An O atom (bonded to 3 Ga; 3.96 Å from the defect) at interstitial H (charge -1; as a hydroxyl; nearest metals Zn at 2.4 Å, Zn at 2.6 Å, In at 2.8 Å, Zn at 3.2 Å and In at 3.3 Å) in amorphous InGaZnO$_4$ with a low mass density of 5.53 g cm⁻³ was studied in r2SCAN meta-GGA (remark: such values missed their lab check; a learned potential made the glass; metals trap two of the electrons, and in HSE06 such forms are almost never as stable as charge +1), where its nuclear quadrupole coupling constant C_Q of ¹⁷O equals 5.35 MHz and its asymmetry parameter of the nuclear quadrupole interaction equals 0.16.